{"formula": "Sc4Pd2Al", "sg": "R-3m", "case": "(0001) surface, 14.7 Å film", "xc": "r2SCAN", "surface energy [J/m2]": 1.0}
{"formula": "CaRhN", "sg": "P4₂/mmc, No. 131", "case": "neutral carbon interstitial, 24-atom cell, from the pure elements", "xc": "r2SCAN+SOC", "formation energy [eV]": 1.7}
{"formula": "Zr₃Ni₄Bi₂Sb₂", "sg": "Fmm2, No. 42", "case": "niobium dopant on a zirconium site (site 2 of 2), 1 in 9", "xc": "PBEsol", "substitution energy [eV]": 1.6}
{"formula": "RbK₄CuSb₂", "sg": "R3̄m, No. 166", "xc": "HSE06", "calculated band gap [eV]": 1.4}
{"formula": "double perovskite Sr₂IrCuO₆(100) surface", "case": "8.0 Å film", "xc": "r2SCAN", "remark": "not the ground state", "surface energy [J/m2]": 1.2}
{"formula": "BaMg₃(110) surface", "sg": "Fm3̄m, No. 225", "case": "5.5 Å film", "xc": "TM", "work function [eV]": 2.5}
{"formula": "MnPdP", "sg": "P31m, No. 157", "case": "neutral phosphorus on the manganese site, 27-atom cell", "xc": "PBEsol", "density of states within about 0.4 eV of the Fermi level [states/eV per atom]": 0.593, "spin polarisation near the Fermi level [%]": -26.81, "net spin moment of the cell [μB]": 12.87, "largest spin moment on one atom [μB]": 2.390}
{"formula": "La₃FeGa₃Ge₂", "sg": "P6̄2m, No. 189", "xc": "N12", "density of states within about 0.2 eV of the Fermi level [states/eV per atom]": 0.581}
{"formula": "KNa₄I₅(100) surface", "sg": "Immm, No. 71", "case": "6.9 Å film", "xc": "HSE06", "ionization energy [eV]": 6.0}
{"formula": "NaMgSb", "sg": "P4/nmm, No. 129", "case": "silicon dopant on an antimony site, 1 in 16", "xc": "PET-OMat-S (machine-learned potential)", "substitution energy [eV]": 1.6}
{"formula": "Heusler DyPd₂Pb", "xc": "PBEsol+U", "volume [Å³/atom]": 20}
{"formula": "Hf₂Au₃(100) surface", "sg": "P4/nmm, No. 129", "case": "7.0 Å film", "xc": "PBEsol", "surface energy [J/m2]": 2.1}
{"formula": "NaCa3Bi2H", "sg": "Immm", "case": "(010) surface, 9.4 Å film", "xc": "r2SCAN", "distance between the film's outermost nuclei [Å]": 7.713, "shortest distance between two atoms [Å]": 2.311}
{"formula": "In5P3As2", "sg": "R-3m", "xc": "r2SCAN+D4", "remark": "doubtful: it includes the strain energy of another functional's geometry", "formation energy [eV/atom]": -0.1}
{"formula": "Pd₄Te(001) surface", "sg": "P4̄2₁c, No. 114", "case": "11.5 Å film", "xc": "r2SCAN", "mean distance to the nearest neighbour [Å]": 2.604, "distance between the film's outermost nuclei [Å]": 9.716, "shortest distance between two atoms [Å]": 2.584}
{"formula": "MgLaCu₂Al(100) surface", "sg": "I4̄m2, No. 119", "case": "4.1 Å film", "xc": "r2SCAN+SOC", "calculated band gap [eV]": 0.0}